First-principles data

- reaction Co(iPr-amd)2* → Co(CH3CH(CH3)NC(CH2)NCH(CH3)CH3)(iPr-amd)* + H* on Si-terminated CoSi2(111) precovered with 16.1 Si per nm², 1.49 nm² cell, iPr-amd: N,N'-diisopropylacetamidinate: harmonic transition-state theory on RPBE//rev-vdW-DF2 (remark: may be too fast, as any rise to the separated fragments isn't counted; may be bound too weakly, as this method favours another spin; the reactant is unbound in this method, so this means little) log10(kf/s⁻¹) at 200 °C 9.8, log10(kf/s⁻¹) at 300 °C 10.4, log10(kf/s⁻¹) at 400 °C 10.9